- ordered Hf0.5Zr0.5O2 in Pc, H_i-Ga_Hf complex, polar orthorhombic phase, Hf and Zr in alternate (001) planes, charge +1, spin 1/2, about C1 symmetry, nucleus: O with 2 Hf at 2.05 to 2.12 Å and 1 Zr at 2.16 Å, 4.86 Å from the atom with the most spin: HSE06 (remark: a lower, rearranged state exists) net p spin on the atom (in its PAW sphere) 0.019 electrons
- alpha-quartz SiO2 in P3221, Hf on Si's site next to Zr on Si's site, charge +1, spin 1/2, about C1 symmetry, nucleus: O with 1 Hf at 2.08 Å and 1 Zr at 2.19 Å, with the most spin: HSE06 net p spin on the atom (in its PAW sphere) 0.697 electrons
- w-aluminum nitride, Sc_Al-Ca_Al complex, charge 0, spin 1/2, about C1 symmetry, nucleus: N with 3 Al at 1.90 to 1.93 Å and 1 Ca at 2.23 Å, with the most spin: HSE06 net p spin on the atom (in its PAW sphere) 0.493 electrons
- tetragonal SrTiO3 in I4/mcm, Ru on Ti's site, charge +1, spin 3/2, about C1 symmetry, nucleus: O with 1 Ru at 1.95 Å, 1 Ti at 1.98 Å and 2 Sr at 2.68 to 2.69 Å, 1.95 Å from the atom with the most spin: HSE06 (remark: some of the distortion may be the host's own) net p spin on the atom (in its PAW sphere) 0.079 electrons
- cubic yttrium oxide in Ia-3, H_i-Si_Y complex, charge +1, spin 1/2, on the Y site with 6 O at a mean 2.28 Å, about C1 symmetry, nucleus: O with 1 H at 1.00 Å and 3 Y at 2.26 to 2.37 Å, 3.1 Å from the atom with the most spin: HSE06 (remark: this charge is never the stable one) net p spin on the atom (in its PAW sphere) 0.073 electrons
- θ-alumina in C2/m, point defect Hf_Al, charge 0, spin 1/2, on the Al site with 6 O at a mean 1.93 Å, about Cs symmetry, nucleus: O with 3 Al at 1.78 to 1.84 Å, 3.15 Å from the atom with the most spin: HSE06 net p spin on the atom (in its PAW sphere) 0.040 electrons
- monoclinic hafnium oxide in P2_1/c, W_Hf-Mg_Hf complex, charge +1, spin 1/2, about C1 symmetry, nucleus: O with 3 Hf at 2.04 to 2.18 Å, 2.75 Å from the atom with the most spin: HSE06 (remark: this charge is never the stable one) net p spin on the atom (in its PAW sphere) 0.035 electrons
- A-type lanthanum oxide, O_i-Si_La complex, charge +2, spin 1/2, about Cs symmetry, nucleus: O with 1 O at 1.32 Å and 2 La at 2.59 Å, part of the defect and with the most spin: HSE06 net p spin on the atom (in its PAW sphere) 0.474 electrons
- wurtzite gallium nitride, point defect W_Ga, charge +1, spin 1, about C3v symmetry, nucleus: N with 3 Ga at 1.98 Å and 1 W at 2.03 Å, 2.03 Å from the atom with the most spin: HSE06 net p spin on the atom (in its PAW sphere) 0.015 electrons
- periclase (magnesium oxide), point defect Ag_Mg, charge +2, spin 1/2, about D4h symmetry, nucleus: O with 1 Ag at 2.02 Å and 5 Mg at 2.15 to 2.27 Å, 2.02 Å from the atom with the most spin, mean of 4 alike: HSE06 net p spin on the atom (in its PAW sphere) 0.033 electrons
- wurtzite ZnO in P63mc, N on O's site next to S on O's site, charge +2, spin 1/2, about C1 symmetry, nucleus: N with 1 S at 1.67 Å and 3 Zn at 2.05 to 2.09 Å, part of the defect and with the most spin: HSE06 net p spin on the atom (in its PAW sphere) 0.296 electrons
- monoclinic ZrO2 in P21/c, Ca on Zr's site next to a vacancy of O, charge +1, spin 1/2, on the O site with 3 Zr at a mean 2.09 Å, about C1 symmetry, nucleus: O with 2 Zr at 1.98 to 2.08 Å and 1 Ca at 2.27 Å, 2.83 Å from the atom with the most spin: HSE06 (remark: this charge is never the stable one) net p spin on the atom (in its PAW sphere) 0.027 electrons
- α-quartz germanium dioxide in P3_121, point defect Mg_Ge, charge +1, spin 3/2, about C2 symmetry, nucleus: O with 2 Ge at 1.73 to 1.75 Å, 2.68 Å from the atom with the most spin, mean of 2 alike: HSE06 (remark: a lower, rearranged state exists; the ground state is unsure) net p spin on the atom (in its PAW sphere) 0.043 electrons
- cubic indium oxide, N_O-N_O complex, charge +2, spin 1, about C2 symmetry, nucleus: O with 4 In at 2.10 to 2.28 Å, 3.25 Å from the atom with the most spin, mean of 2 alike: HSE06 net p spin on the atom (in its PAW sphere) 0.011 electrons
- beta-Ga2O3 in C2/m, Al on Ga's site next to Fe on Ga's site, charge 0, spin 5/2, on the Ga site with 6 O at a mean 2.00 Å and the Ga site with 6 O at a mean 2.00 Å, about C1 symmetry, nucleus: O with 3 Ga at 1.86 to 2.08 Å and 1 Fe at 2.05 Å, 2.05 Å from the atom with the most spin: HSE06 net p spin on the atom (in its PAW sphere) 0.068 electrons
- beta-silicon nitride, point defect Ag_Si, charge 0, spin 3/2, about Cs symmetry, nucleus: N with 2 Si at 1.71 Å and 1 Ag at 2.05 Å, 3.07 Å from the atom with the most spin: HSE06 net p spin on the atom (in its PAW sphere) 0.334 electrons
- rutile SnO2 in P42/mnm, N on O's site next to N on O's site, charge +2, spin 1, about C1 symmetry, nucleus: N with 1 N at 1.28 Å and 3 Sn at 2.24 to 2.41 Å, part of the defect, 1.28 Å from the atom with the most spin: HSE06 net p spin on the atom (in its PAW sphere) 0.476 electrons
- sinoite (disilicon dinitride oxide), O_N-B_Si complex, charge +1, spin 1/2, about C1 symmetry, nucleus: N with 1 B at 1.55 Å and 2 Si at 1.82 to 1.84 Å, with the most spin: HSE06 net p spin on the atom (in its PAW sphere) 0.524 electrons